First-principles data

According to HSE06, rhombohedral S3SeTeZn5 (R3m) has a mean electron effective mass of 0.17 electron masses.
According to PET-OMat-S (machine-learned potential), rhombohedral B4InP2Sb3 (R3m) (under an applied pressure of 4 GPa) has a lowest optical phonon at the zone centre (negative if imaginary) of 47.98 cm⁻¹.
At the HSE06 level, CdZn5SSe5 (Cm) (+2.4% shear strain between [001] and [010]) shows a calculated band gap of 2.37 eV.
At the PBEsol level, orthorhombic ordered Sn0.375Ge0.625 (Pmm2) shows a lowest optical phonon at the zone centre (negative if imaginary) of 42.42 cm⁻¹.
At the r2SCANh level, Sc2CS (R3m) (+2% biaxial strain in the (0001) plane) shows a calculated band gap of 0.87 eV.
At the r2SCAN level, stannite Cu2SiTe4Zn (I-42m) (uniaxial strain ε = -1.5% along [110]) shows a volume of 26.4 Å³ per atom.
According to PBEsol, ScInCaSe3 (Cmcm) (remark: doubtful) has a mean electronic relative permittivity of 9.614 and a long-wavelength refractive index (mean over directions) of 3.101.
According to MACE-MPA-0 (machine-learned potential), Ca2TiPbO6 (Fm-3m) has a lowest optical phonon at the zone centre (negative if imaginary) of -235.7 cm⁻¹.
According to HSE06, cubic titanium ruthenium telluride TiRuTe (F-43m) (in the ZrRuTe lattice) has a calculated band gap of 1.27 eV.
At the r2SCAN+rVV10 level, trigonal GeSiV (P3212) (remark: doubtful: it includes the strain energy of another functional's geometry) shows an energy of mixing from VGe2 and VSi2 in the P6222 structure of 34.98 meV/atom.
At the BLYP+D3(BJ) level, tetragonal Cl2Cs2I2Mg (I4/mmm) shows an elastic constant C11 of 31.05 GPa, an elastic constant C12 of 18.57 GPa, an elastic constant C13 of 7.77 GPa, an elastic constant C33 of 36.40 GPa, an elastic constant C44 of -0.28 GPa and a highest zone-centre vibration of the computed cell of 215.1 cm⁻¹.
At the LDA level, tetragonal Pd-Ni-Sn compound PdNiSn4 (P4/mmm) (under an applied pressure of 4 GPa) shows a calculated band gap of 0.00 eV.